Formula  Symmetry  measured  Functional  Result
Br2 F1 N3 Sr6  P-3m1, no. 164  -  r2SCAN shifted to the HSE06 gap  ordinary refractive index at 589 nm 2.22; c-axis refractive index at 589 nm 2.24
Cl3 Sr1 Tl1  Cmcm, no. 63  -  r2SCAN+rVV10 shifted to the HSE06 gap  index of refraction for a-polarized light (589 nm) 1.88; n<sub>b</sub>(589 nm) 1.87; c-axis refractive index at 589 nm 1.86
parageorgbokiite (Cu<sub>5</sub>O<sub>2</sub>(SeO<sub>3</sub>)<sub>2</sub>Cl<sub>2</sub>)  -  -  r2SCAN shifted to the HSE06 gap  RI at 589 nm (vibration direction 30° from a) 2.14; n<sub>b</sub>(589 nm) 2.22; index of refraction at 589 nm for light polarized 24° from the c-axis 2.26
Cs3 Cu1 F9 Pb2  C2/m, no. 12  -  r2SCAN shifted to the HSE06 gap  n<sub>b</sub>(589 nm) 1.64; index of refraction at 589 nm for light polarized 26° from the c-axis 1.65; RI at 589 nm (vibration direction 27° from a) 1.66
I3 Rb1 Yb1  Pnma, no. 62  -  r2SCAN+rVV10 shifted to the HSE06 gap  index of refraction for a-polarized light (589 nm) 1.89; n<sub>b</sub>(589 nm) 1.93; c-axis refractive index at 589 nm 1.89
Ga2O3  Cmc21  Ga2O3 (C2/m): refractive index = 1.93; Ga2O3 (β, C2/m): refractive index = 1.95 (at 589 nm)  r2SCAN shifted to the HSE06 gap  index of refraction for a-polarized light (589 nm) 1.72; n<sub>b</sub>(589 nm) 1.69; c-axis refractive index at 589 nm 1.72
Cs1 F6 Ga1 Ni1  P312, no. 149  -  r2SCAN+U shifted to the HSE06 gap  ordinary refractive index at 589 nm 1.45; c-axis refractive index at 589 nm 1.44
ZnAu2F8  P21/c  -  r2SCAN shifted to the HSE06 gap  n<sub>b</sub>(589 nm) 1.57; RI at 589 nm (vibration direction 50° from a) 1.80; index of refraction at 589 nm for light polarized 30° from the c-axis 1.83
Ca2 Ir1 O6 Zn1  C2/m, no. 12  -  r2SCAN shifted to the HSE06 gap  RI at 589 nm (vibration direction 28° from a) 3.03; RI at 589 nm (vibration direction 62° from a) 3.37; index of refraction at 589 nm along a principal axis tilted 23° from b 3.53
CuAlTe<sub>2</sub> (copper aluminum ditelluride)  Pm, no. 6  CuAlTe2 (chalcopyrite, I-42d): refractive index = 3.3  r2SCAN+rVV10 shifted to the HSE06 gap  index of refraction at 589 nm for light polarized 36° from the c-axis 3.03; n<sub>b</sub>(589 nm) 3.10; RI at 589 nm (vibration direction 35° from a) 3.17
K2MgTe2  Ibam  -  r2SCAN+rVV10 shifted to the HSE06 gap  index of refraction for a-polarized light (589 nm) 2.19; n<sub>b</sub>(589 nm) 2.18; c-axis refractive index at 589 nm 2.23
C4H6O2N2  Pc  -  r2SCAN+rVV10 shifted to the HSE06 gap  n<sub>b</sub>(589 nm) 1.55; index of refraction at 589 nm for light polarized 11° from the c-axis 1.55; RI at 589 nm (vibration direction 46° from a) 1.74
Cl6 Cs1 Tl1 V1  C2, no. 5  -  r2SCAN+U+rVV10 shifted to the HSE06 gap  RI at 589 nm (vibration direction 9° from a) 1.96; refractive index at 589 nm approximately along c* 2.00; n<sub>b</sub>(589 nm) 2.43
C<sub>13</sub>H<sub>18</sub>O<sub>2</sub>S<sub>5</sub>  C2/c, no. 15  -  r2SCAN+rVV10 shifted to the HSE06 gap  refractive index at 589 nm approximately along c* 1.68; RI at 589 nm (vibration direction 5° from a) 2.05; n<sub>b</sub>(589 nm) 2.13
Ir1 K3 O6 Rb2  C2/m, no. 12  -  r2SCAN shifted to the HSE06 gap  index of refraction at 589 nm for light polarized 36° from the c-axis 1.65; index of refraction at 589 nm along a principal axis tilted 32° from b 2.21; RI at 589 nm (vibration direction 46° from a) 2.49
α-Mg<sub>4</sub>B<sub>2</sub>S<sub>6</sub>O<sub>25</sub>  -  -  r2SCAN shifted to the HSE06 gap  ordinary refractive index at 589 nm 1.59; c-axis refractive index at 589 nm 1.60
Ag1 Ce1 Fr1 S3  Cmcm, no. 63  -  r2SCAN+rVV10 shifted to the HSE06 gap  index of refraction for a-polarized light (589 nm) 3.21; n<sub>b</sub>(589 nm) 2.45; c-axis refractive index at 589 nm 3.41
monoclinic cerium niobate  -  -  r2SCAN+U shifted to the HSE06 gap  n<sub>b</sub>(589 nm) 2.08; refractive index n for 589 nm light polarised nearly normal to the b–c plane 2.11; index of refraction at 589 nm for light polarized 6° from the c-axis 2.16
leonardsenite (MgAlF<sub>5</sub>·2H<sub>2</sub>O)  -  -  r2SCAN shifted to the HSE06 gap  index of refraction for a-polarized light (589 nm) 1.41; n<sub>b</sub>(589 nm) 1.37; c-axis refractive index at 589 nm 1.39
NaCa2LaO4  P2/m  -  r2SCAN shifted to the HSE06 gap  RI at 589 nm (vibration direction 36° from a) 1.86; n<sub>b</sub>(589 nm) 1.89; index of refraction at 589 nm for light polarized 19° from the c-axis 1.93
Br6 Ce1 In1 Mg1  P-31c, no. 163  -  r2SCAN+U shifted to the HSE06 gap  ordinary refractive index at 589 nm 1.85; c-axis refractive index at 589 nm 1.84
AlCrW2O8  P2/c  -  r2SCAN+U shifted to the HSE06 gap  RI at 589 nm (vibration direction 47° from a) 2.38; index of refraction at 589 nm along a principal axis tilted 38° from b 2.46; index of refraction at 589 nm for light polarized 16° from the c-axis 2.69
C<sub>36</sub>H<sub>34</sub>O<sub>2</sub>  P-1, no. 2  -  r2SCAN+rVV10 shifted to the HSE06 gap  RI at 589 nm (vibration direction 41° from a) 1.80; RI at 589 nm (vibration direction 51° from a) 2.02; index of refraction at 589 nm along a principal axis tilted 43° from b 2.52
Ce4 O11 Y2  P-4m2, no. 115  -  r2SCAN shifted to the HSE06 gap  ordinary refractive index at 589 nm 2.36; c-axis refractive index at 589 nm 2.32
Cr1 O6 Sr1 Te1  P-31c, no. 163  -  r2SCAN shifted to the HSE06 gap  ordinary refractive index at 589 nm 2.03; c-axis refractive index at 589 nm 1.89
As2 Cs1 O8 Pa1  P-3m1, no. 164  -  r2SCAN shifted to the HSE06 gap  ordinary refractive index at 589 nm 1.66; c-axis refractive index at 589 nm 1.71
Ag1 Bi1 Mo2 O8  I-4, no. 82  -  r2SCAN shifted to the HSE06 gap+SOC  ordinary refractive index at 589 nm 2.53; c-axis refractive index at 589 nm 2.40
Ag1 Al1 Se4 Zn2  I-42m, no. 121  -  r2SCAN shifted to the HSE06 gap  ordinary refractive index at 589 nm 2.65; c-axis refractive index at 589 nm 2.66
Bi1 Na1 O8 Se1 W1  I-4, no. 82  -  r2SCAN shifted to the HSE06 gap+SOC  ordinary refractive index at 589 nm 2.13; c-axis refractive index at 589 nm 2.12
C20H18N4  P-1  -  r2SCAN+rVV10 shifted to the HSE06 gap  index of refraction at 589 nm for light polarized 36° from the c-axis 1.59; index of refraction at 589 nm along a principal axis tilted 36° from b 1.87; index of refraction at 589 nm along a principal axis tilted 55° from b 2.40
Br7 Cs1 Na2 Pb2  I4/mmm, no. 139  -  r2SCAN shifted to the HSE06 gap+SOC  ordinary refractive index at 589 nm 2.45; c-axis refractive index at 589 nm 2.26
NaSb<sub>2</sub>F<sub>7</sub>·H<sub>2</sub>O  P2<sub>1</sub>/c, no. 14  -  r2SCAN shifted to the HSE06 gap  RI at 589 nm (vibration direction 17° from a) 1.62; n<sub>b</sub>(589 nm) 1.65; index of refraction at 589 nm for light polarized 23° from the c-axis 1.66